Computed values

* Cr3Mg2Li3Si4O16 in #12: r2SCAN+U volume per atom 9 Å^3/atom
* Ga3InSb17 in #156: r2SCAN+rVV10 heat of formation 0.0 eV/atom